Computed values

formula, system, theory, remark, result
"SiH(SiH3)(OH)-H + CH3COOOH reaction (Si-H oxidation in water, cluster model of Si)", multistep oxidation in 1 M etchant with 3 extra explicit solvent waters, ωB97M-V/C-PCM//B3LYP-D4, this method missed its lab check, Gibbs free energy of activation ΔG‡ at 25 °C for the greatest climb from the reactants or any previously reached minimum 106.0 kJ mol⁻¹; log10 of the Eyring rate constant per bond (s⁻¹) at 25 °C and 1 M etchant -5.8
"water-induced B-N bond scission in the B(NH2)(OH)-NHB(NH2)2 model cluster for boron nitride, aqueous phase", "pure water, 3 explicit water molecules added, associative alternative to the lowest pathway identified", ωB97M-V/C-PCM//B3LYP-D4, this method missed its lab check, Gibbs free energy of activation ΔG‡ at 25 °C for the greatest climb from the reactants or any previously reached minimum 94.1 kJ mol⁻¹
NH3-promoted Si–N hydrolysis of the silicon nitride model cluster Si(NHSiH3)(NH2)2-NHSiH3 in water, "plus 3 explicit H2O, etchant conc. 1 M, proceeding associatively", ωB97M-V/SMD//B3LYP-D4, this method missed its lab check; ωB97M-V's Si-N barriers are far below those from measured etch rates, "Gibbs free energy of activation ΔG‡ at 25 °C for the greatest climb from the reactants or any previously reached minimum 69.7 kJ mol⁻¹; log10 of the Eyring rate constant per bond (s⁻¹) at 25 °C and 1 M etchant 0.6; log_10 of the second-order transition-state theory rate constant per bond in M⁻¹ s⁻¹ (25 °C, dilute limit) 0.6"
Si-Si bond oxidation of SiF3-Si(SiH3)2GeH3 (SiGe cluster model) by HO2⁻ in aqueous solution, "3 additional explicit water molecules, 1 M etchant, stepwise oxidation, alternative to the lowest pathway found", LC-ωPBE-D3(BJ)/SMD//B3LYP-D4, "this method missed its lab check; rough, as a constrained structure stands in for a saddle", Gibbs free energy of activation ΔG‡ at 25 °C for the greatest climb from the reactants or any previously reached minimum 110.6 kJ mol⁻¹
the aqueous cleavage of the Sn-O bond of Sn(OH)-OSnOH (a cluster model of SnO) by H2O2 (keeping its O-O bond), "3 further explicit waters, etchant at 1 mol/L, a path on which the metal first binds the new group", ωB97M-V/SMD//B3LYP-D4, "this method missed its lab check; the metal has fewer neighbors than in many solids, so may react far more easily than its film; the metal may hold too few waters; ωB97M-V's barriers on metals are below measured ones; forms with a further bridge, which can be much lower, were left out", Gibbs free energy of activation ΔG‡ at 25 °C for the greatest climb from the reactants or any previously reached minimum 38.1 kJ mol⁻¹; log10 of the Eyring rate constant per bond (s⁻¹) at 25 °C and 1 M etchant 6.1
the aqueous cleavage of the Si-C bond of Si(OH)3-CH3 (a cluster model of a low-k organosilicate) by F⁻, "4 further explicit waters, etchant at 1 mol/L, an alternative to the lowest path found, dissociative path", DLPNO-CCSD(T)/CBS//B3LYP-D4 plus ωB97M-V/SMD solvation, "this method missed its lab check; rough, as a constrained structure stands in for a saddle", Gibbs free energy of activation ΔG‡ at 25 °C for the greatest climb from the reactants or any previously reached minimum 206.6 kJ mol⁻¹
aqueous-phase reaction of H2O with Ge(OH)2F-GeH3 (Ge cluster model) that breaks the Ge-Ge bond, "associative route in pure H₂O, 3 explicit waters in addition to the reactants", r2SCAN-D4/SMD//B3LYP-D4, this method missed its lab check; ωB97M-V's barriers for Ge and SiGe are far above those from measured etch rates, Gibbs free energy of activation ΔG‡ at 25 °C for the greatest climb from the reactants or any previously reached minimum 149.1 kJ mol⁻¹; log10 of the per-bond transition state theory rate in s⁻¹ at 25 °C in pure H2O -13.3
hydrolysis of the W–O bond in the WO3 cluster model WO2(OH)-OWO2OH by H2O in aqueous solution, "extra explicit H2O: 6, medium: pure water, reaction: hydrolysis", ωB97M-V/SMD//B3LYP-D4, "this method missed its lab check; the metal has fewer neighbors than in many solids, so may react far more easily than its film; the metal may hold too few waters; ωB97M-V's barriers on metals are below measured ones; forms with a further bridge, which can be much lower, were left out", Gibbs free energy of activation ΔG‡ at 25 °C for the greatest climb from the reactants or any previously reached minimum 52.0 kJ mol⁻¹; log10 of the per-bond transition state theory rate in s⁻¹ at 25 °C in pure H2O 3.7
aqueous cleavage of the B-O bond of [BF3-OSiH3]⁻ (a cluster model of borosilicate glass) by water (helped by H3PO4), "3 additional explicit water molecules, 1 M etchant, direct pathway without adduct formation", r2SCAN-D4/SMD//B3LYP-D4, this method missed its lab check, Gibbs free energy of activation ΔG‡ at 25 °C for the greatest climb from the reactants or any previously reached minimum 118.4 kJ mol⁻¹; log10 of the Eyring rate constant per bond (s⁻¹) at 25 °C and 1 M etchant -7.9
"the aqueous cleavage of the Si-C bond of Si(OH)3-C6H5 (a cluster model of a low-k film, as made or after a plasma) by F⁻", "3 further explicit waters, etchant at 1 mol/L, associative path", PBE0-D3(BJ)/SMD//B3LYP-D4, this method missed its lab check, Gibbs free energy of activation ΔG‡ at 25 °C for the greatest climb from the reactants or any previously reached minimum 133.4 kJ mol⁻¹; log10 of the Eyring rate constant per bond (s⁻¹) at 25 °C and 1 M etchant -10.6
the aqueous cleavage of the Ge-O bond of GeH2(GeH3)-OH (a cluster model of germanium) by water, "3 further explicit waters, in pure water, associative path", ωB97M-V/SMD//B3LYP-D4, this method missed its lab check, Gibbs free energy of activation ΔG‡ at 25 °C for the greatest climb from the reactants or any previously reached minimum 101.8 kJ mol⁻¹; log10 of the per-bond transition state theory rate in s⁻¹ at 25 °C in pure H2O -5.0
the aqueous cleavage of the Si-O bond of Si(OH)3-OAs(OH)2 (a cluster model of arsenic-doped oxide) by HO2⁻ (keeping its O-O bond), "3 further explicit waters, etchant at 1 mol/L, associative path", LC-ωPBE-D3(BJ)/SMD//B3LYP-D4, this method missed its lab check, Gibbs free energy of activation ΔG‡ at 25 °C for the greatest climb from the reactants or any previously reached minimum 43.6 kJ mol⁻¹; log10 of the Eyring rate constant per bond (s⁻¹) at 25 °C and 1 M etchant 5.2
attack of F⁻(aq) that cleaves the Ga–O linkage in Ga(OH)2(H2O)–OSi(OH)3 (a molecular model of gallium silicate), "1 M etchant, 3 extra explicit solvent waters, competing path to the lowest found, bond from metal to incoming group forms first", LC-ωPBE-D3(BJ)/SMD//B3LYP-D4, "this method missed its lab check; the metal has fewer neighbors than in many solids, so may react far more easily than its film; the metal may hold too few waters; ωB97M-V's barriers on metals are below measured ones; forms with a further bridge, which can be much lower, were left out", Gibbs free energy of activation ΔG‡ at 25 °C for the greatest climb from the reactants or any previously reached minimum 55.8 kJ mol⁻¹
"Si(OSiH3)2(OH)-OH + NH4⁺/F⁻ (aqueous Si–O cleavage, SiO2 cluster model)", "3 extra explicit H2O, [preassociated etchant] = 1 M, associative alternative to the lowest-energy path found", r2SCAN-D4/SMD//B3LYP-D4, this method missed its lab check, Gibbs free energy of activation ΔG‡ at 25 °C for the greatest climb from the reactants or any previously reached minimum 65.7 kJ mol⁻¹
"aqueous cleavage of the Si-H bond of Si-H at a corner of a ten-atom cage cut from silicon and capped with H, as on a (111) face (a cluster model of silicon) by acid hydrolysis with H3O⁺", "3 additional explicit water molecules, 1 M etchant, direct pathway without adduct formation", r2SCAN-D4/SMD//B3LYP-D4, "this method missed its lab check; probably too high, as the hydronium must stay beside the bond", Gibbs free energy of activation ΔG‡ at 25 °C for the greatest climb from the reactants or any previously reached minimum 165.0 kJ mol⁻¹; log10 of the Eyring rate constant per bond (s⁻¹) at 25 °C and 1 M etchant -16.1